DFT results

When the (01-12) surface of NbCrAs2 [P-3m1] is calculated with r2SCAN, the WF is 4.57 eV.